First-principles data

When Zr4ZnCdO (P-1) is calculated with r2SCAN, the average nearest-neighbor distance for cadmium atoms is 2.607 angstrom.